Simulation summary

BaPbZr₂O₆ [#123] by GGA-PBE → energy relative to the Amm2 structure 15.28 meV/atom
SnGeTe2 [C2/m], -1.5% biaxial strain in the (100) plane by PET-MAD-S 1.6 (machine-learned potential) → energy relative to the unstrained cell 2.199 meV/atom, mean in-plane stress, positive in tension -0.799 GPa